Calculated properties

Calculations on delta3-molybdenum mononitride with r2SCAN meta-GGA (remark: has imaginary modes; without LO-TO splitting) yield a highest optical phonon frequency at Γ of 646 cm-1.
Calculations on Ba5 N5 P1 (C2/m, No. 12) with r2SCAN meta-GGA yield an E$_{form}$ of -0.90 eV/atom.
With r2SCAN+U and HSE06, we obtain for La4 Mg1 Mo2 O12 (P$\bar{1}$, No. 2) a static relative permittivity of 26.0.
Calculations on LuMoO4 (C2/c) with r2SCAN+U yield a Δa/a$_0$ in percent at a ΔV/V$_0$ of 1% of 0.32, a percent change in lattice parameter b per 1% change in volume of 0.45 and a percent change in lattice parameter c per 1% change in volume of 0.23.
With HSE06 with spin–orbit coupling, we obtain for positive charge carriers (holes) in Ag1 In1 S1 Se1 (I2$_1$2$_1$2$_1$, No. 24) a thermopower at 300 K for a doping level of 1e+18 cm⁻³ of 471 μV/K, a thermopower at 300 K for a doping level of 1e+19 cm⁻³ of 283 μV/K, a thermopower at 300 K for a doping level of 1e+20 cm⁻³ of 142 μV/K and a thermopower at 300 K for a doping level of 1e+21 cm⁻³ of 60 μV/K.
Calculations on Y2Si2O7 (Pnma) with r2SCAN meta-GGA yield a phonon free energy at 50 K of 84 meV/atom, a phonon free energy at 100 K of 83 meV/atom, a phonon free energy at 200 K of 75 meV/atom, a phonon free energy at 298 K of 62 meV/atom, a phonon free energy at 600 K of -14 meV/atom and a phonon free energy at 1000 K of -166 meV/atom.
With HSE06 with spin–orbit coupling, we obtain for InSbSe (Pm) a n$_i$ at 900 K of 1.5e+16 cm^-3.
With r2SCAN+U, we obtain for Ga2 Mn3 O8 (C2/m, No. 12) (at 600 K) a third- to second-order force ratio F$_3$/F$_2$ in percent at classical thermal displacements of 21, a 4ph percentage of the scattering rate of heat-carrying modes of 13 and a Wigner coherence term as a percentage of total κ$_L$ of 12.
With r2SCAN meta-GGA, we obtain for Ga1 Pd1 Y1 (Pnma, No. 62) (remark: without LO-TO splitting) a highest optical phonon frequency at Γ of 208 cm-1.
With r2SCAN+rVV10, we obtain for Au2 Ba1 S4 Sn1 (C222$_1$, No. 20) a phonon free energy at 50 K of 30 meV/atom, a phonon free energy at 100 K of 24 meV/atom, a phonon free energy at 200 K of 0.0 meV/atom, a phonon free energy at 298 K of -35 meV/atom, a phonon free energy at 600 K of -183 meV/atom and a phonon free energy at 1000 K of -439 meV/atom.
Calculations on Ba1 Mn2 Nd1 O5 (P4/mmm, No. 123) with r2SCAN meta-GGA yield a Mn–O nearest-neighbor distance of 2.00 angstrom, a Nd–O nearest-neighbor distance of 2.49 angstrom and a Ba–O nearest-neighbor distance of 2.81 angstrom.
Calculations on electrons in HgCd3Te4 (P-43m) with HSE06 with spin–orbit coupling yield a maximum PF/τ at 300 K of 1.0 ×10¹⁰ W/(m K² s), a maximum PF/τ at 600 K of 2.8 ×10¹⁰ W/(m K² s) and a maximum PF/τ at 900 K of 6.5 ×10¹⁰ W/(m K² s).
With r2SCAN meta-GGA, we obtain for Ag2 Ca1 F8 (I422, No. 97) a frequency of the most intense IR-active phonon of 572 cm-1, an integrated intensity of the strongest infrared absorption band of 663 km/mol, a total IR intensity of 2215 km/mol and a max. polar LO freq. of 626 cm-1.
With r2SCAN meta-GGA, we obtain for Cu4 P10 Sn1 (R3m, No. 160) an a-axis thermal pressure coefficient at 300 K of 1.7 MPa/K, a ∂P$_b$/∂T at constant strain at 300 K of 1.7 MPa/K and a thermal pressure slope ∂P$_{th}$/∂T along c at 300 K of 2.3 MPa/K.
Calculations on positive charge carriers (holes) in K1 Pt2 S3 (R$\bar{3}$m, No. 166) with HSE06 with spin–orbit coupling yield a maximum PF/τ at 300 K of 16 ×10¹⁰ W/(m K² s), a maximum PF/τ at 600 K of 20 ×10¹⁰ W/(m K² s) and a maximum PF/τ at 900 K of 22 ×10¹⁰ W/(m K² s).
Calculations on Ba5Bi3F (I4/mcm) with r2SCAN+rVV10 (remark: without LO-TO splitting) yield a highest optical phonon frequency at Γ of 236 cm-1.
Calculations on BP (R-3m) with r2SCAN meta-GGA yield a max. polar LO freq. of 767 cm-1. When BP (zincblende, F-43m) is measured, the zone-centre LO phonon is 103.4 meV (300 K, Raman).
Calculations on Hf2 N2 O1 (P1, No. 1) with r2SCAN meta-GGA (remark: without LO-TO splitting) yield a highest optical phonon frequency at Γ of 793 cm-1.
Calculations on holes in SrCaZnBi2 (Cmc21) with HSE06 with spin–orbit coupling yield a thermopower at 300 K for a doping level of 1e+18 cm⁻³ of -12 μV/K, a thermopower at 300 K for a doping level of 1e+19 cm⁻³ of 0 μV/K and a thermopower at 300 K for a doping level of 1e+20 cm⁻³ of 47 μV/K.
Calculations on As1 Mg1 P1 Sn1 (Cc, No. 9) with r2SCAN+rVV10 yield a distance to the convex hull of 2 meV/atom, a cohesive energy per atom of 3.37 eV/atom, a D$_{calc}$ of 3.97 g cm⁻³ and a formation enthalpy with spin-orbit coupling of -0.400 eV/atom.
Calculations on B4 La2 O9 (P$\bar{1}$, No. 2) with r2SCAN meta-GGA yield an O a-axis RMS displacement at 298 K of 0.071 angstrom, a r.m.s. amplitude of vibration of oxygen parallel to the b axis at 298 K of 0.074 angstrom and a 298 K rms displacement ⟨u_c²⟩^(1/2) of oxygen atoms of 0.073 angstrom.
Calculations on Cu1 In1 Se4 Si1 (I$\bar{4}$, No. 82) (at 600 K) with r2SCAN+rVV10 yield a third- to second-order force ratio F$_3$/F$_2$ in percent at classical thermal displacements of 27, a 4ph percentage of the scattering rate of heat-carrying modes of 23 and a Wigner coherence term as a percentage of total κ$_L$ of 5.
Calculations on In1 Se1 Te2 (P2$_1$/m, No. 11) (at 300 K) with r2SCAN+rVV10 (remark: metallic, and in good metals electrons carry most of the heat; the lattice part leaves out scattering by electrons, so may be too high) yield a lattice thermal conductivity along the a axis within a single 100 nm grain of 2.0 W/m·K, a phonon thermal conductivity in the b direction inside one 100 nm grain of 2.0 W/m·K and a lattice thermal conductivity κ$_L$ of an individual 100 nm crystallite along the c axis of 0.32 W/m·K.
Calculations on Lu(CH$_3$ON)$_2$(HCO$_2$)$_3$ (C2, No. 5) with r2SCAN meta-GGA yield a nitrogen phonon band centre of 645 cm-1, a hydrogen phonon band centre of 1670 cm-1, a lutetium phonon band centre of 127 cm-1, a carbon phonon band centre of 912 cm-1 and an oxygen phonon band centre of 480 cm-1.